Computed values

1. Cs3(HSeO4)(SeO4) in P21/m, no. 11: r2SCAN (remark: without LO-TO splitting) highest-frequency Γ mode without LO–TO splitting 2416 cm-1
2. CaSn2O5 in P-1, no. 2: r2SCAN (remark: without LO-TO splitting) highest-frequency Γ mode without LO–TO splitting 716 cm-1
3. cubic perovskite KVF3: r2SCAN+U (remark: without LO-TO splitting) highest-frequency Γ mode without LO–TO splitting 479 cm-1
4. FeNiAs in Pm, no. 6: r2SCAN (remark: has imaginary modes; without LO-TO splitting) highest-frequency Γ mode without LO–TO splitting 291 cm-1
5. Rb2CN2 in C2/m, no. 12: r2SCAN (remark: without LO-TO splitting) highest-frequency Γ mode without LO–TO splitting 2000 cm-1
6. YMgIn in P-62m, no. 189: r2SCAN (remark: without LO-TO splitting) highest-frequency Γ mode without LO–TO splitting 277 cm-1
7. RbCuO2 in Cmcm, no. 63: r2SCAN (remark: without LO-TO splitting) highest-frequency Γ mode without LO–TO splitting 683 cm-1
8. MgCrO4·5H2O in P-1, no. 2: r2SCAN+rVV10 (remark: without LO-TO splitting) highest-frequency Γ mode without LO–TO splitting 3666 cm-1
9. CdC10N2H8Br2 in Cmmm, no. 65: r2SCAN+rVV10 (remark: has imaginary modes; without LO-TO splitting) highest-frequency Γ mode without LO–TO splitting 3204 cm-1
10. PbTi3O7 in P21/m, no. 11: r2SCAN (remark: without LO-TO splitting) highest-frequency Γ mode without LO–TO splitting 824 cm-1
11. C4H6O6Zn in P21/c, no. 14: r2SCAN+rVV10 (remark: without LO-TO splitting) highest-frequency Γ mode without LO–TO splitting 3208 cm-1
12. Ag2Cr2AsS6 in C2/m: r2SCAN (remark: without LO-TO splitting) highest-frequency Γ mode without LO–TO splitting 390 cm-1